Simulation summary

Q: What does r²SCAN ΔSCF on r²SCAN+rVV10 geometries give for an O atom (in Cl3H3HfO4Ta; bonded to Ta and Hf; accepting an H bond from O) of the adsorbed product of the step Ta-O-H* + HfCl4 → Ta-O-HfCl3* + HCl (earlier: TaCl5 binds at O-H and loses Cl as HCl, then H2O replaces the grafted group's Cl with OH, releasing HCl (four times)) on OH-terminated α-cristobalite SiO2(101) bearing 4.9 single Si–OH groups per square nanometer (at a coverage of 0.61/nm²) (remark: not checked against measurements; the product may have lower forms)?
A: The O 1s BE shift from O with 2 bonded H neighbors in H2O vapor is -3.47 eV, the O 1s XPS shift due to initial-state effects, relative to O with 2 bonded H neighbors in H2O vapor is 0.24 eV and the final-state component ΔE_final of the O 1s shift from O bonded to 2 H in H2O gas is -3.71 eV.

Task: estimate the r²SCAN+rVV10//rev-vdW-DF2 result for adsorbed I atoms on the Si-terminated RhSi(011) facet, MnP prototype, axis order b < a < c (simulation cell of 1.58 nm² in the surface plane) (remark: not checked against measurements; lies above a mixture of thinner and denser layers in rev-vdW-DF2).
Answer: average formation energy per adsorbate with respect to I2 gas, 8.2 adsorbates/nm² -1.29 eV and average formation energy per adsorbate with respect to I2 gas, 8.8 adsorbates/nm² -1.20 eV

Q: What does scalar-relativistic r²SCAN give for a neutral Ga atom interacting with a neutral Ta atom in vacuum (unrestricted formalism, lowest electronic state obtained)?
A: The net number of unpaired spins at a separation of 0.35 Å is 2, the net number of unpaired spins at a separation of 0.4 Å is 0.00, the net number of unpaired spins at a separation of 0.45 Å is 0.00, the net number of unpaired spins at a separation of 0.5 Å is 0.00, the net number of unpaired spins at a separation of 0.6 Å is 2 and the net number of unpaired spins at a separation of 0.7 Å is 2.

Q: What does HSE06 on r²SCAN geometries give for an In atom (bonded to 6 O; 3.45 Å from the defect) at interstitial H (charge +1; as a hydroxyl; nearest metals In at 2.6 Å, Ga at 2.8 Å, In at 2.8 Å, Ga at 3.0 Å and Ga at 3.0 Å) in non-crystalline In-Ga oxide of metal composition In:Ga = 1:1 (remark: such values missed their lab check, which had only other elements; a learned potential made the glass)?
A: The C_Q (e²qQ/h) of ¹¹⁵In is -271 MHz.

Q: What does r²SCAN+rVV10 give for the reaction Cl(g) → Cl(surface) on Cl-covered Si(100) at 3.4 Cl atoms/nm², starting from the clean p(2×2) buckled-dimer surface (lateral cell area of 1.18 nm²) (remark: this method missed its lab check on metals)?
A: The average reaction energy from zero to this coverage is -4.14 eV.

Q: What does DFT-r2SCAN give for tellurium-doped InAs (F-43m) with a dopant concentration of 5.6×10²⁰ atoms/cm³ (3.12% of the arsenic replaced) (periodic doping, neutral charge state, lattice vectors held at pristine r2SCAN+rVV10 values, SOC off) (remark: not checked against measurements)?
A: The free-electron density normalized to the dopant density (n/N_dop) is 1.

Q: What does RPBE ΔSCF on r²SCAN+rVV10 geometries give for a C atom (bonded to 3 H and C) of intact adsorbed EtSH on bare TiN (100) substrate (at a coverage of 0.86/nm²) (remark: its lab check passed, but had no case like this; the hole is probably overscreened in this small cell)?
A: The C 1s core-level binding energy relative to EF (calibrated against one experimental peak) is 286.37 eV.

Q: What does r²SCAN+rVV10 give for NaCl-type Al0.83Sc0.17N with O substituting 12.5% of the anions, charge-balanced by vacancies on 4.17% of the cation sites (cell and ions relaxed to zero stress, single Al38Sc8N42O6 SQS cell)?
A: The mean Bader net atomic charge on aluminum is 2.54 e, the mean Bader net atomic charge on scandium is 1.91 e, the mean Bader net atomic charge on nitrogen is -2.42 e and the mean Bader net atomic charge on oxygen is -1.71 e.

Task: estimate the BEEF-vdW + harmonic transition-state theory on rescaled rev-vdW-DF2 geometries and vibrations result for diffusion of H toward the bulk at the stepped Mo(321) surface (the most weakly bound atom of an adsorbed layer of 10.8 H atoms/nm² (6 per cell), with the others left on the surface, from its most stable site on the surface to that up to 2.15 Å deep, no tunneling) (remark: not checked against measurements; a lower route may have been missed).
Answer: log10 k (k in s⁻¹) at 200 °C -1.7, log10 k (k in s⁻¹) at 300 °C 0.9 and log10 k (k in s⁻¹) at 400 °C 2.7

Q: What does DFT-r2SCAN give for an O atom (bonded to 1 Ga and 2 Zn; 3.75 Å from the defect) at interstitial H (charge +1; as a hydroxyl; nearest metals Ga at 2.4 Å, Zn at 2.5 Å, Zn at 2.6 Å, Ga at 2.8 Å and Zn at 3.1 Å) in non-crystalline Ga-Zn oxide of metal composition Ga:Zn = 1:2 (remark: not checked against measurements; a learned potential made the glass; without the cell's charged background, about 0.2 eV higher per unit of positive charge; with the core hole its sign may differ)?
A: The initial-state O 1s core-level shift (CLS) from the mean O binding energy in the defect-free film is -0.19 eV and the O 1s binding energy shift in the initial-state approximation, relative to the same atom without the defect is 0.25 eV.

Task: estimate the HSE06 ΔSCF result for a Hf atom (bonded to 7 O at 1.96 to 2.67 Å; 6.9 Å into the amorphous HfO2 from the interface) in a stack of Si(001) with an overlayer of HfO2 (remark: atoms' shifts narrowly missed their lab check; one small model of the interface; the frozen core made Hf's shifts 21% too large in test molecules).
Answer: Hf 4f XPS peak shift towards higher binding energy from the average position inside the amorphous HfO2 -0.31 eV

Q: What does r²SCAN+rVV10 give for antipolar orthorhombic (Pbca) ZrO2 with Al on 18.8% of the cation sites and compensating vacancies on 4.69% of the O sites (stress-free, one quasi-random Zr26Al6O61 cell) (remark: not checked against measurements)?
A: The shortest pseudocubic lattice parameter is 4.999 angstrom, the intermediate pseudocubic lattice parameter is 5.036 angstrom and the largest of the three pseudocubic cell lengths is 5.164 angstrom.

Task: estimate the DFT-HSE06 result for a Co-for-In substitution (Co_In) in bixbyite In2O3 (charge +1, spin 1/2, on the In site with 6 O at a mean 2.18 Å, about S6 symmetry, nucleus: O with 4 In at 2.12 to 2.24 Å, 4.06 Å from the atom with the most spin, mean of 6 alike).
Answer: ¹⁷O principal hyperfine coupling constant (smallest in magnitude) -0.61 MHz, principal component of A(¹⁷O) with the second-largest magnitude -0.78 MHz, largest-magnitude principal value of the ¹⁷O hyperfine tensor -2.14 MHz and core contribution to the ¹⁷O Fermi contact term 0.12 MHz

Q: What does HISS give for an unsaturated As bond with As, Ga and In back-bonds, one each, near the interface of Al2O3 on As-terminated In0.5Ga0.5As(001) (1.3 Å into the In0.5Ga0.5As from interface 1, the upper As-terminated (001) face of In0.5Ga0.5As against Al2O3, total charge 0, reaction: As-H + H2O → As-OH + H2) (remark: one path at one site in one model; an end point may not be fully relaxed; not checked against measurements)?
A: The energy of the initial state with respect to a lone neutral passivated site and a free H2O molecule is -0.31 eV and the final-state energy relative to the isolated neutral passivated site and gas-phase H2O is 0.39 eV.

Q: What does r²SCAN+rVV10 with PBEsol's Born charges and ε∞ give for perovskite-type SrTiO3 in which zirconium replaces 1 of the titanium atoms in 4 formula units ((001) film, +3% biaxial strain, space group P1, pseudocubic axes with a ≤ b, single domain, T = 0 K, constant strain) (remark: this method missed its lab check; a very soft mode makes the permittivity uncertain normal to the film; for one orientation of the dopants; the cell is polar, so this may be a frozen ferroelectric's response; its symmetry isn't settled; omits the quantum motion that keeps real SrTiO3 non-polar)?
A: The mean static relative permittivity is 149, the through-thickness static relative permittivity is 344, the static dielectric constant along a is 50.8, the total (electronic + ionic) dielectric constant along b is 52.4 and the static permittivity parallel to the c axis is 344.

Task: estimate the B2GP-PLYP-D3(BJ)//ωB97X-D3(BJ) result for the gas-phase dissociative electron attachment e⁻ + GaMe2(Me-amd) → GaMe(Me-amd) + CH3⁻ (Me-amd: N,N'-dimethylacetamidinato) (remark: not checked against measurements).
Answer: 0 K thermochemical limit for the reaction 3.33 eV

Q: What does rev-vdW-DF2//r²SCAN+rVV10 give for the reaction C3H9OSi* + H2O → C3H10OSi + OH* at a full inhibitor layer of (dimethylamino)trimethylsilane (bound by SiMe3(NMe2) + H* → SiC3H9* + C2H7N; 2.7 per nm²) on amorphous MoO3 surface bearing 4.1 OH groups per square nanometer, a model of the native oxide on Mo metal (lateral cell area: 1.46 nm²) (remark: r2SCAN+rVV10 missed its lab check on layers' densities and losses; one patch of a glass that a learned potential made)?
A: The energy of the adsorbed products relative to the separated reactants is 0.00 eV, the overall energy change of reaction from isolated reactants to isolated products is 0.66 eV and the desorption energy of the gaseous by-product is 0.66 eV.

Q: What does LDA + Landauer transport give for the (11-23) twin grain boundary in WC-structured TaN (remark: the same calculation in r2SCAN missed its lab check on pure metals' clean boundaries; sensitive to the cell, as the crystal has few channels; its magnetic state is unsure)?
A: The areal resistance is 26.9 fΩ m², the 1 − T̄ (T̄ = mean electron transmission probability) is 50.6 % and the areal Landauer conductance is 0.01880 ×10¹⁵ S/m².

Q: What does r²SCAN ΔSCF give for a Ga atom (neighbours O at 1.81, 1.82 and 1.82 Å; H at 1.72 Å; nearest metal Ga at 3.22 Å; 1.72 Å from the defect) at an O vacancy holding two H (charge +2; as one H on metal and a hydroxyl; the missing O was bonded to 2 Ga and 2 Zn; nearest metals Ga at 1.8 Å, Ga at 1.9 Å, Zn at 2.6 Å, Zn at 3.4 Å and Zn at 3.6 Å) in amorphous InGaZnO4 of low density (5.24 g/cm³) (remark: not checked against measurements; a learned potential made the glass; includes a lasting rearrangement of the glass; without the cell's charged background, about 0.2 eV higher per unit of positive charge)?
A: The ΔBE(Ga 2p) relative to the Ga mean in the defect-free film is 0.25 eV.

Task: estimate the DFT-r2SCAN result for a Ba-for-Sn substitution (Ba_Sn) in rutile SnO2.
Answer: closest barium–oxygen distance, charge state +2 2.29 angstrom, Δr(Ba) from the lattice site, q = +2 0.71 angstrom, closest barium–oxygen distance, charge state 0 2.25 angstrom, Δr(Ba) from the lattice site, q = 0 0.54 angstrom, closest barium–oxygen distance, charge state -1 2.31 angstrom and Δr(Ba) from the lattice site, q = -1 0.55 angstrom

Task: estimate the ωB97M-V/C-PCM//B3LYP-D4 result for Si-H bond oxidation by HO2⁻ in water (Si cluster model Si(SiH3)3-H) (stepwise oxidation mechanism, 3 additional explicit waters, etchant concentration 1 mol/L) (remark: this method missed its lab check; probably too high, as this functional overestimates saddles with a long O-O bond).
Answer: Gibbs free energy of TS2 (H–O formation, Si–H and O–O cleavage, H transfer) relative to the separated reactants at 25 °C 84.9 kJ mol⁻¹

Task: estimate the scalar-relativistic CCSD(T) result for a neutral N atom interacting with a neutral Rb atom in vacuum (lowest-energy state found, with respect to the isolated atoms) (remark: not checked against measurements).
Answer: E_int at R = 1.6 Å 3.054 eV, E_int at R = 1.8 Å 1.596 eV, E_int at R = 2 Å 0.192 eV and E_int at R = 2.2 Å -0.530 eV

Task: estimate the rev-vdW-DF2//r²SCAN+rVV10 result for the reaction O-H* + HfCp2Me2 → O-Hf(C5H5)Me2* + CpH (HfCp2Me2 = bis(cyclopentadienyl)dimethylhafnium) on hydroxylated monoclinic ZrO2(-111) facet bearing 4.5 bridging OH groups per square nanometer (lateral cell area: 1.33 nm²) (remark: r2SCAN+rVV10 missed its lab check on barriers; a lower path may exist; includes a rearrangement of the surface).
Answer: activation barrier from the adsorbed state 0.87 eV

Task: estimate the transition-state theory on r²SCAN+rVV10 result for dicarbonyl(cyclopentadienyl)cobalt adsorbed on a full inhibitor layer of acetylacetone (enol) (bound by Hacac → C5H7O2* + ½ H2; 2.5 per nm²), less one molecule per cell, on bare Ru(0001) (1.57 nm² cell, gas at 10 Pa) (remark: not checked against measurements; with estimated vibrations).
Answer: log10(θ) at adsorption-desorption equilibrium for the intact molecule, 250 °C, reactions ignored -5.9

Task: estimate the r²SCAN + T-matrix and Boltzmann transport result for a Fe-for-Al substitution (Fe_Al) in alpha-Al2O3 [R-3c] (charge state +2, 3 unpaired electrons, free-carrier scattering neglected, defect concentration 1 × 10²⁰ cm⁻³, directionally averaged) (remark: this method missed its lab check on dopants that give free carriers; the defect's scattering is probably a little low; leaves out scattering by the defect's spin or reorientation).
Answer: phonon heat conductivity at a temperature of 200 K 59.5 W/(m·K), phonon heat conductivity at a temperature of 400 K 24.1 W/(m·K) and phonon heat conductivity at a temperature of 600 K 15.9 W/(m·K)

Q: What does DFT-HSE06 give for interstitial Co in C [Fd-3m] (charge -1) (remark: from a small supercell, whose images affect the defect strongly)?
A: The minimum principal value of the onsite force-constant tensor Φii of the cobalt atom is 20.7 eV/Å², the middle eigenvalue of the on-site force-constant matrix of Co is 60.2 eV/Å² and the on-site IFC of Co (stiffest axis) is 60.2 eV/Å².

Task: estimate the rev-vdW-DF2 result for c-[C(CH2CH3)(SiI3)CHCHCHCH] adsorbed on NiSi2(111) with Si termination (remark: this method missed its lab check on binding energies).
Answer: harmonic Gibbs free energy of adsorption at 10 Pa and 200 °C 0.50 eV, harmonic Gibbs free energy of adsorption at 10 Pa and 300 °C 0.83 eV and harmonic Gibbs free energy of adsorption at 10 Pa and 400 °C 1.15 eV

Q: What does DFT-PBEsol give for perovskite SrHfO3 with 2 Y for Sr and 1 Sr vacancy in 8 formula units (lowest arrangement found, stress-free, space group Pm, pseudocubic axes a ≤ b ≤ c) (remark: the same calculation in PBEsol on the r2SCAN+rVV10 structure missed its lab check)?
A: The high-frequency dielectric constant along a is 4.39, the ε^∞_bb is 4.42 and the ε^∞_cc is 4.50.

Q: What does PBE0-D3(BJ)//ωB97X-D3(BJ) give for the CH3⁺ + CF3 + 2e⁻ fragmentation channel of gas-phase CH3CF3 under electron impact (parent molecule: 1,1,1-trifluoroethane)?
A: The 0 K thermochemical limit for the reaction is 14.21 eV.

Task: estimate the CCSD(T)//ωB97X-D3(BJ) result for gas-phase TaCl3 fragmenting into TaCl2 and atomic chlorine (remark: not checked against measurements; a ground state's spin is unsure).
Answer: D_0 4.79 eV

Q: What does scalar-relativistic r²SCAN give for a neutral Cl atom interacting with a neutral Cu atom in vacuum (unrestricted formalism, lowest electronic state obtained)?
A: The net number of unpaired spins at a separation of 0.2 Å is 2, the net number of unpaired spins at a separation of 0.25 Å is 2, the net number of unpaired spins at a separation of 0.3 Å is 2, the net number of unpaired spins at a separation of 0.35 Å is 2, the net number of unpaired spins at a separation of 0.4 Å is 2 and the net number of unpaired spins at a separation of 0.45 Å is 2.

Q: What does rev-vdW-DF2 give for H at a subsurface interstitial site of Cu(111) (adsorbate density 9.9 H nm⁻² (5/cell), lowest-energy position of the weakest-bound atom for depths from 2.15 to 4.3 Å, remaining adsorbates on the surface)?
A: The largest H-induced displacement of a host atom (all H atoms in the cell combined) is 0.16 angstrom and the lattice distortion energy of the host per cell, induced by all H atoms together is 0.22 eV.